DFT results

We ran optB88-vdW on CaAs₂N₄ in Cc, #9 (remark: doubtful: it includes the strain energy of another functional's geometry) and found that its formation energy per atom is -0.15 eV atom⁻¹.
We ran PBEsol on ordered Ba₀.₅Ca₀.₅N₆ in Pm, #6 and found that its Debye temperature (elastic) is 270.8 K.
We ran HSE06 on Au₂Tl₂I₃Br₅ in P1, #1 ((001) plane strained biaxially by +3%, remaining dimensions unchanged) and found that its theoretical smallest direct gap is 1.416 eV.
We ran vdW-DF-cx on Hf₅Co₃ in P4/mmm, #123 and found that its electronic density of states near the Fermi level (within about 0.2 eV) is 0.815 states/eV per atom, its near-EF spin polarization is -11.34 % and its largest atomic spin magnetic moment is 0.592 μ_B.
When Fe₆AlGaSi₄ in I4/mmm, #139 is calculated with PET-MAD-S 1.6 (machine-learned potential), the lowest optical phonon frequency at Γ (imaginary shown as negative) is 163.0 cm⁻¹.
We ran PBEsol on NiB in Pnma, #62 and found that its bulk modulus K is 280 GPa.
When Ca₂PtGaN in P4/mmm, #123 is calculated with PET-OMat-S (machine-learned potential), the formation energy per atom is -0.56 eV atom⁻¹.
We ran HSE06 on BaSr₂CaSe₄ in P2/m, #10 (uniaxially strained by -2% along [100]) and found that its longest Sr–X distance (X = first-shell neighbor) is 3.195 Å and its average lateral strain is 0.546 %.
We ran EAM (force field) on Ag₂AuCu in P4/mmm, #123 and found that its VRH shear modulus G is 37.95 GPa, its modulus of elasticity (Hill average) is 103.9 GPa, its second-order elastic constant C11 is 195.8 GPa, its second-order elastic constant C12 is 87.45 GPa, its second-order elastic constant C13 is 119.2 GPa and its second-order elastic constant C33 is 151.6 GPa.
We ran HSE06+D3(BJ) on NbZnI₄ in C2/m, #12 and found that its theoretical E_gap is 0.00 eV.
We ran LAK on Ti₂Rh in I4/mmm, #139 (ε_biax = -3.6% in the (001) plane) and found that its V/N is 15.4 Å³ per atom.
We ran B3LYP on La₂CN₂O₂ in P-3m1, #164 and found that its theoretical smallest direct gap is 5.389 eV.
We ran PBEsol on ordered Cd₀.₄Zn₀.₆O in Imm2, #44 (remark: without LO-TO splitting) and found that its ω_max(Γ) is 525 cm⁻¹.
We ran rVV10 on NaVOBr3Cl in P1 and found that its theoretical smallest direct gap is 0.655 eV.
When TaTiZn₄ in Pmmm, #47 is calculated with PBEsol (remark: without LO-TO splitting), the ω_max(Γ) is 277 cm⁻¹.
When MnSe₂ in P6₃/mmc, #194 is calculated with rVV10 (remark: not the ground state; doubtful: it relaxed to a cell whose proportions differ from the given one's by over 8%), the electronic density of states near the Fermi level (within about 0.2 eV) is 0.741 states/eV per atom, the near-EF spin polarization is 43.84 % and the largest atomic spin magnetic moment is 1.413 μ_B. Measurements on MnSe2 (cubic, Pa-3) find an ordered moment of 5 μB (for Mn, 4.2 K).
We ran r²SCAN on ordered AlP₀.₂As₀.₈ in I-4m2, #119 (remark: without LO-TO splitting) and found that its ω_max(Γ) is 440 cm⁻¹.
We ran MVS on OsAlCl₆ in R-3m, #166 (remark: not the ground state) and found that its magnetic moment is 0.00 μB/atom.
We ran optB86b-vdW on MoAg₂Cu in I4/mmm, #139 and found that its formation energy per atom is 0.64 eV atom⁻¹.
We ran PBEsol on VMnIrNi in Pmmm, #47 (remark: doubtful) and found that its lowest optical phonon frequency at Γ (imaginary shown as negative) is 153.0 cm⁻¹.
We ran HSE06 on LaAgGa₂ in R-3m, #166 and found that its electronic density of states near the Fermi level (within about 0.2 eV) is 0.378 states/eV per atom, its average vF is 6.855 10⁵ m/s, its VRH shear modulus G is 37.36 GPa, its modulus of elasticity (Hill average) is 94.98 GPa, its second-order elastic constant C11 is 136.6 GPa and its second-order elastic constant C12 is 48.47 GPa.
When Ag₄SiGeTe₆ in Cm, #8 is calculated with r²SCAN, the V/N is 31.0 Å³ per atom.
We ran vdW-DF3-opt1 on rocksalt AlAs in Fm-3m, #225 and found that its formation energy per atom is -0.25 eV atom⁻¹. Experimentally, AlAs (F-43m) has a formation enthalpy of -27.8 kcal/mol (298 K).
When Ga₃PAsSb in C222₁, #20 is calculated with PBEsol (remark: without LO-TO splitting), the ω_max(Γ) is 349 cm⁻¹.
When CaScCu₂Ge₂ in P-3m1, #164 is calculated with MACE-MPA-0 (machine-learned potential), the second-order elastic constant C44 is 35.53 GPa, the VRH Poisson's ratio is 0.228, the polycrystalline longitudinal sound velocity is 4.892 km s⁻¹, the transverse elastic wave velocity in the polycrystal is 2.905 km s⁻¹ and the Debye temperature (elastic) is 361.4 K.
We ran HISS on MoPdGeSi in Pmn2₁, #31 and found that its electronic density of states near the Fermi level (within about 0.2 eV) is 0.382 states/eV per atom.
When Pb₃Sn₂SeTe₄ in R-3m, #166 (ε_biax = +1.6% in the (11-20) plane) is calculated with r²SCAN, the lowest optical phonon frequency at Γ (imaginary shown as negative) is -44.99 cm⁻¹.
We ran SevenNet-l3i5 (machine-learned potential) on CsRb₃Co₂O₄ in Amm2, #38 and found that its V/N is 24.7 Å³ per atom.
We ran PBEsol on WV₃C₄ in Amm2, #38 and found that its electronic density of states near the Fermi level (within about 0.2 eV) is 0.748 states/eV per atom, its VRH shear modulus G is 57.86 GPa, its modulus of elasticity (Hill average) is 160.1 GPa, its VRH Poisson's ratio is 0.383, its polycrystalline longitudinal sound velocity is 6.643 km s⁻¹ and its transverse elastic wave velocity in the polycrystal is 2.888 km s⁻¹.
When W₂Ir₃Zn in P4/mmm, #123 is calculated with HSE06, the electronic density of states near the Fermi level (within about 0.2 eV) is 0.345 states/eV per atom.
We ran r²SCAN on CdGeP₂ chalcopyrite and found that its lowest optical phonon frequency at Γ (imaginary shown as negative) is 64.76 cm⁻¹.
When Ti₂BTe in R-3m, #166 (at the lattice parameters of Hf₂BTe) is calculated with r²SCAN, the lowest optical phonon frequency at Γ (imaginary shown as negative) is 87.83 cm⁻¹.